{"compound": "Ag4SO4Te", "space_group": "P2_13", "method": "DD-r²SCANH with spin-orbit coupling", "computed E_gap [eV]": 2.08}
{"compound": "CsPN2", "space_group": "Cmce", "method": "HSE06", "computed E_gap [eV]": 4.30}
{"compound": "InZr3N", "space_group": "Pm-3m", "method": "r2SCAN", "net magnetic moment μ [Bohr magnetons per atom]": 0.00}
{"compound": "In2Se5", "space_group": "C2/m", "method": "HSE06+D3", "formation energy [eV per atom]": -0.39}